DFT results

InGeBr3 in R-3 | optB88-vdW (remark: doubtful: it includes the strain energy of another functional's geometry) | formation energy: -0.89 eV per atom
HfPdAgAl (110) in F-43m, 6.8 Å film | r2SCAN meta-GGA | work function: 4.27 eV
Pb4Sn2S3Se3 in P1, Bi substituting for Sn (next to 2 S and 4 Se), 1 in 4 | r2SCAN meta-GGA | computed gap between filled and empty levels: 0.000 eV
VCr3 in Cmcm | r2SCAN+rVV10 | density of states within about 0.4 eV of the Fermi level: 0.576 states/eV per atom
Pt8Ag (100) in I4/mmm, 20.2 Å film | EAM (force field) | surface energy: 1.79 J/m²
Co3NiCu2 in P-6m2, (11-20) surface, 6.2 Å film | DFT (PBEsol) | surface energy: 2.56 J/m²
YHfN2 (11-20) in R-3m, 9.8 Å film | HSE06 hybrid DFT (remark: doubtful) | density of states within about 0.2 eV of the Fermi level: 0.272 states/eV per atom
Mg7In in P-6m2, Mg-site Sn (Sn_Mg) (site 2 of 3), 4.76% Sn | mBEEF | density of states within about 0.4 eV of the Fermi level: 0.398 states/eV per atom